monoclinic CuNa₂SbS₃ [P2₁/c] / r2SCAN / vibrational contribution to the free energy at 50 K: 30 meV atom⁻¹ / vibrational contribution to the free energy at 100 K: 25 meV atom⁻¹ / vibrational contribution to the free energy at 200 K: 4 meV atom⁻¹ / vibrational contribution to the free energy at 298 K: -27 meV atom⁻¹ / vibrational contribution to the free energy at 600 K: -168 meV atom⁻¹ / vibrational contribution to the free energy at 1000 K: -413 meV atom⁻¹
rhombohedral IrPdF₆ [R3̄] / r2SCAN / vibrational contribution to the free energy at 50 K: 52 meV atom⁻¹ / vibrational contribution to the free energy at 100 K: 49 meV atom⁻¹ / vibrational contribution to the free energy at 200 K: 36 meV atom⁻¹ / vibrational contribution to the free energy at 298 K: 14 meV atom⁻¹ / vibrational contribution to the free energy at 600 K: -92 meV atom⁻¹ / vibrational contribution to the free energy at 1000 K: -290 meV atom⁻¹
cubic AuAg₃Te₂ [I4₁32] / r2SCAN / vibrational contribution to the free energy at 50 K: 11 meV atom⁻¹ / vibrational contribution to the free energy at 100 K: 0.0 meV atom⁻¹ / vibrational contribution to the free energy at 200 K: -39 meV atom⁻¹ / vibrational contribution to the free energy at 298 K: -89 meV atom⁻¹ / vibrational contribution to the free energy at 600 K: -288 meV atom⁻¹ / vibrational contribution to the free energy at 1000 K: -613 meV atom⁻¹
tetragonal CdO [I4/mcm] / r2SCAN / vibrational contribution to the free energy at 50 K: 44 meV atom⁻¹ / vibrational contribution to the free energy at 100 K: 41 meV atom⁻¹ / vibrational contribution to the free energy at 200 K: 25 meV atom⁻¹ / vibrational contribution to the free energy at 298 K: 0.0 meV atom⁻¹ / vibrational contribution to the free energy at 600 K: -117 meV atom⁻¹ / vibrational contribution to the free energy at 1000 K: -330 meV atom⁻¹
cryolite-type VNa₃F₆ / r2SCAN+U / vibrational contribution to the free energy at 50 K: 47 meV atom⁻¹ / vibrational contribution to the free energy at 100 K: 45 meV atom⁻¹ / vibrational contribution to the free energy at 200 K: 32 meV atom⁻¹ / vibrational contribution to the free energy at 298 K: 9 meV atom⁻¹ / vibrational contribution to the free energy at 600 K: -99 meV atom⁻¹ / vibrational contribution to the free energy at 1000 K: -300 meV atom⁻¹
Sn₂Er₂O₇ pyrochlore / r2SCAN / vibrational contribution to the free energy at 50 K: 64 meV atom⁻¹ / vibrational contribution to the free energy at 100 K: 62 meV atom⁻¹ / vibrational contribution to the free energy at 200 K: 52 meV atom⁻¹ / vibrational contribution to the free energy at 298 K: 34 meV atom⁻¹ / vibrational contribution to the free energy at 600 K: -57 meV atom⁻¹ / vibrational contribution to the free energy at 1000 K: -233 meV atom⁻¹
TlHf₂C MAX phase / r2SCAN / vibrational contribution to the free energy at 50 K: 43 meV atom⁻¹ / vibrational contribution to the free energy at 100 K: 39 meV atom⁻¹ / vibrational contribution to the free energy at 200 K: 20 meV atom⁻¹ / vibrational contribution to the free energy at 298 K: -9 meV atom⁻¹ / vibrational contribution to the free energy at 600 K: -137 meV atom⁻¹ / vibrational contribution to the free energy at 1000 K: -364 meV atom⁻¹
orthorhombic NbY₃O₇ [C222₁] / r2SCAN / vibrational contribution to the free energy at 50 K: 62 meV atom⁻¹ / vibrational contribution to the free energy at 100 K: 61 meV atom⁻¹ / vibrational contribution to the free energy at 200 K: 51 meV atom⁻¹ / vibrational contribution to the free energy at 298 K: 34 meV atom⁻¹ / vibrational contribution to the free energy at 600 K: -56 meV atom⁻¹ / vibrational contribution to the free energy at 1000 K: -231 meV atom⁻¹
perovskite CrHoO₃ / r2SCAN+U / vibrational contribution to the free energy at 50 K: 68 meV atom⁻¹ / vibrational contribution to the free energy at 100 K: 67 meV atom⁻¹ / vibrational contribution to the free energy at 200 K: 59 meV atom⁻¹ / vibrational contribution to the free energy at 298 K: 43 meV atom⁻¹ / vibrational contribution to the free energy at 600 K: -39 meV atom⁻¹ / vibrational contribution to the free energy at 1000 K: -204 meV atom⁻¹
triclinic TlSbH₂Cl₈ [P1̄] / r2SCAN+rVV10 / vibrational contribution to the free energy at 50 K: 55 meV atom⁻¹ / vibrational contribution to the free energy at 100 K: 49 meV atom⁻¹ / vibrational contribution to the free energy at 200 K: 24 meV atom⁻¹ / vibrational contribution to the free energy at 298 K: -10 meV atom⁻¹ / vibrational contribution to the free energy at 600 K: -155 meV atom⁻¹ / vibrational contribution to the free energy at 1000 K: -403 meV atom⁻¹
rhombohedral ordered Sr₀.₅Ca₀.₅In₂O₄ [R3m] / r2SCAN / vibrational contribution to the free energy at 50 K: 56 meV atom⁻¹ / vibrational contribution to the free energy at 100 K: 54 meV atom⁻¹ / vibrational contribution to the free energy at 200 K: 43 meV atom⁻¹ / vibrational contribution to the free energy at 298 K: 24 meV atom⁻¹ / vibrational contribution to the free energy at 600 K: -72 meV atom⁻¹ / vibrational contribution to the free energy at 1000 K: -257 meV atom⁻¹
tetragonal MnAs₂F₁₂ [I4̄2d] / r2SCAN+U / vibrational contribution to the free energy at 50 K: 62 meV atom⁻¹ / vibrational contribution to the free energy at 100 K: 59 meV atom⁻¹ / vibrational contribution to the free energy at 200 K: 46 meV atom⁻¹ / vibrational contribution to the free energy at 298 K: 26 meV atom⁻¹ / vibrational contribution to the free energy at 600 K: -74 meV atom⁻¹ / vibrational contribution to the free energy at 1000 K: -262 meV atom⁻¹
monoclinic IrBi₂O₆ [Pc] / r2SCAN / vibrational contribution to the free energy at 50 K: 56 meV atom⁻¹ / vibrational contribution to the free energy at 100 K: 53 meV atom⁻¹ / vibrational contribution to the free energy at 200 K: 41 meV atom⁻¹ / vibrational contribution to the free energy at 298 K: 20 meV atom⁻¹ / vibrational contribution to the free energy at 600 K: -83 meV atom⁻¹ / vibrational contribution to the free energy at 1000 K: -275 meV atom⁻¹
rhombohedral RbBS₂ [R3̄c] / r2SCAN+rVV10 / vibrational contribution to the free energy at 50 K: 55 meV atom⁻¹ / vibrational contribution to the free energy at 100 K: 49 meV atom⁻¹ / vibrational contribution to the free energy at 200 K: 29 meV atom⁻¹ / vibrational contribution to the free energy at 298 K: 1 meV atom⁻¹ / vibrational contribution to the free energy at 600 K: -125 meV atom⁻¹ / vibrational contribution to the free energy at 1000 K: -347 meV atom⁻¹
pyrochlore Hf₂Y₂O₇ [Fd3̄m] / r2SCAN / vibrational contribution to the free energy at 50 K: 60 meV atom⁻¹ / vibrational contribution to the free energy at 100 K: 58 meV atom⁻¹ / vibrational contribution to the free energy at 200 K: 46 meV atom⁻¹ / vibrational contribution to the free energy at 298 K: 27 meV atom⁻¹ / vibrational contribution to the free energy at 600 K: -70 meV atom⁻¹ / vibrational contribution to the free energy at 1000 K: -255 meV atom⁻¹
rhombohedral SnFe₂MgO₆ [R3] / r2SCAN+U / vibrational contribution to the free energy at 50 K: 69 meV atom⁻¹ / vibrational contribution to the free energy at 100 K: 68 meV atom⁻¹ / vibrational contribution to the free energy at 200 K: 62 meV atom⁻¹ / vibrational contribution to the free energy at 298 K: 48 meV atom⁻¹ / vibrational contribution to the free energy at 600 K: -29 meV atom⁻¹ / vibrational contribution to the free energy at 1000 K: -188 meV atom⁻¹
monoclinic PtGeSeS₂ [C2/m] / r2SCAN+rVV10 / vibrational contribution to the free energy at 50 K: 39 meV atom⁻¹ / vibrational contribution to the free energy at 100 K: 35 meV atom⁻¹ / vibrational contribution to the free energy at 200 K: 18 meV atom⁻¹ / vibrational contribution to the free energy at 298 K: -9 meV atom⁻¹ / vibrational contribution to the free energy at 600 K: -134 meV atom⁻¹ / vibrational contribution to the free energy at 1000 K: -357 meV atom⁻¹
orthorhombic La(CO₃)(OH) [P2₁2₁2₁] / r2SCAN / vibrational contribution to the free energy at 50 K: 122 meV atom⁻¹ / vibrational contribution to the free energy at 100 K: 120 meV atom⁻¹ / vibrational contribution to the free energy at 200 K: 111 meV atom⁻¹ / vibrational contribution to the free energy at 298 K: 96 meV atom⁻¹ / vibrational contribution to the free energy at 600 K: 20 meV atom⁻¹ / vibrational contribution to the free energy at 1000 K: -130 meV atom⁻¹
orthorhombic Cu₂Ca₃O₅ [Immm] / r2SCAN / vibrational contribution to the free energy at 50 K: 56 meV atom⁻¹ / vibrational contribution to the free energy at 100 K: 54 meV atom⁻¹ / vibrational contribution to the free energy at 200 K: 45 meV atom⁻¹ / vibrational contribution to the free energy at 298 K: 27 meV atom⁻¹ / vibrational contribution to the free energy at 600 K: -65 meV atom⁻¹ / vibrational contribution to the free energy at 1000 K: -245 meV atom⁻¹
WC-type NbN [P-6m2] / r2SCAN / vibrational contribution to the free energy at 50 K: 75 meV atom⁻¹ / vibrational contribution to the free energy at 100 K: 74 meV atom⁻¹ / vibrational contribution to the free energy at 200 K: 69 meV atom⁻¹ / vibrational contribution to the free energy at 298 K: 58 meV atom⁻¹ / vibrational contribution to the free energy at 600 K: -11 meV atom⁻¹ / vibrational contribution to the free energy at 1000 K: -158 meV atom⁻¹
orthorhombic ordered Hf₀.₂₅Ti₀.₇₅N [Cmmm] / r2SCAN / vibrational contribution to the free energy at 50 K: 68 meV atom⁻¹ / vibrational contribution to the free energy at 100 K: 67 meV atom⁻¹ / vibrational contribution to the free energy at 200 K: 60 meV atom⁻¹ / vibrational contribution to the free energy at 298 K: 46 meV atom⁻¹ / vibrational contribution to the free energy at 600 K: -34 meV atom⁻¹ / vibrational contribution to the free energy at 1000 K: -196 meV atom⁻¹
Na2UO2(BO3) [Cmcm] / r2SCAN+U / vibrational contribution to the free energy at 50 K: 72 meV atom⁻¹ / vibrational contribution to the free energy at 100 K: 69 meV atom⁻¹ / vibrational contribution to the free energy at 200 K: 57 meV atom⁻¹ / vibrational contribution to the free energy at 298 K: 37 meV atom⁻¹ / vibrational contribution to the free energy at 600 K: -60 meV atom⁻¹ / vibrational contribution to the free energy at 1000 K: -243 meV atom⁻¹
ZnBeS2 [I-42d] / r2SCAN / vibrational contribution to the free energy at 50 K: 56 meV atom⁻¹ / vibrational contribution to the free energy at 100 K: 55 meV atom⁻¹ / vibrational contribution to the free energy at 200 K: 44 meV atom⁻¹ / vibrational contribution to the free energy at 298 K: 26 meV atom⁻¹ / vibrational contribution to the free energy at 600 K: -69 meV atom⁻¹ / vibrational contribution to the free energy at 1000 K: -252 meV atom⁻¹
monoclinic TiNa₃Cl₆ [P2₁/c] / r2SCAN+U / vibrational contribution to the free energy at 50 K: 28 meV atom⁻¹ / vibrational contribution to the free energy at 100 K: 23 meV atom⁻¹ / vibrational contribution to the free energy at 200 K: 1 meV atom⁻¹ / vibrational contribution to the free energy at 298 K: -31 meV atom⁻¹ / vibrational contribution to the free energy at 600 K: -175 meV atom⁻¹ / vibrational contribution to the free energy at 1000 K: -425 meV atom⁻¹